DFT results

## As incorporated in Si(001) at ε = +0.5% under Al exposure with Δμ(Al) = −0.33 eV
VASP (PBE) results
surface energy per unit area: 1.24 J/m²
threshold chemical potential for clearing: -0.349 eV
separation from the nearest phase boundary: 0.019 eV
energy of segregation: -1.12 eV

## Si incorporated in Ge(001) at ε = +0.5% under I exposure with Δμ(I) = −0.28 eV
r2SCAN results
surface energy per unit area: 0.587 J/m²
separation from the nearest phase boundary: 0.41 eV
energy of segregation: -0.0917 eV

## Si incorporated in Ge(001) at ε = +2% under I exposure with Δμ(I) = −0.12 eV
VASP (PBE) results
surface energy per unit area: 0.426 J/m²
threshold chemical potential for clearing: -0.601 eV
average of the surface stress: -0.492 N/m
separation from the nearest phase boundary: 0.35 eV
energy of segregation: -0.0990 eV